Within PET-OMat-S (machine-learned potential), ScFe2CP [Cmcm] is found to have a bulk modulus K of 207 GPa.

Within DFT (PBEsol), In2TeMoO8 [Cmmm] is found to have a bulk modulus K of 156 GPa.